With r2SCAN (VASP), we obtain for Ga_Si at a triple Shockley stacking fault (3SSF) of type (5,3) on (0001) in silicon carbide (SiC) in P63mc (4H, Zhdanov sequence towards the Si face, q = -1) (remark: not checked against measurements; uncertain by about 0.01 eV from the potential step across the fault) a segregation energy (on the site nearest the fault plane, negative if bound, from the bulk's hexagonal site, from the side of the polar fault on which the guest's energy is lower) of 0.139 eV and a segregation energy (on the lowest site near the fault, negative if bound, from the bulk's hexagonal site, from the side of the polar fault on which the guest's energy is lower) of 0.065 eV. With RPBE on r2SCAN geometries, we obtain for a vacant ruthenium site at a basal (0001) fault of type I1 in ruthenium metal (Ru) in P63/mmc (remark: not checked against measurements; the reference site may not be converged) a segregation energy (on the site nearest the fault plane, negative if bound) of -0.140 eV and a segregation energy (on the lowest site near the fault, negative if bound) of -0.154 eV. With r2SCAN meta-GGA, we obtain for Be on Rh's site at the top of the slip by 1/6[11-2] on (111) in Rh in Fm-3m (remark: not checked against measurements) a segregation energy (on the site nearest the fault plane, negative if bound) of -0.075 eV and a change in the fault energy per 1% of sites (estimated for a dilute random solution) of -6.3 mJ/m². Calculations on substitutional As at a top-layer Si site of Co/Si-terminated CoSi(100) with RPBE on rescaled rev-vdW-DF2 geometries (remark: the same calculation in rev-vdW-DF2 missed its lab check on pure metals) yield a segregation energy (from the like site 4.4 Å deep, negative if this site is favored) of -1.53 eV. Calculations on Co on Cu's site at the extrinsic stacking fault on (111) in Cu in Fm-3m with RPBE on r2SCAN geometries (remark: not checked against measurements) yield a segregation energy (on the site nearest the fault plane, negative if bound) of 0.017 eV and a segregation energy (on the lowest site near the fault, negative if bound) of 0.007 eV. With BEEF-vdW on rescaled rev-vdW-DF2 geometries, we obtain for Al in place of one Zr atom 1.1 Å below the Si-terminated ZrSi2(021) surface (axes c < a < b) (remark: the same calculation in rev-vdW-DF2 missed its lab check on pure metals; reference state: metastable, as a structure with a displaced host atom lies lower) a segregation energy (from the like site 4.6 Å deep, negative if this site is favored) of -1.14 eV. With PBEsol on r2SCAN geometries, we obtain for Al_Ga at the ISF on the (111) plane in gallium(III) nitride (GaN) in F-43m (defect charge of 0) (remark: not checked against measurements) a segregation energy (on the site nearest the fault plane, negative if bound) of -0.013 eV.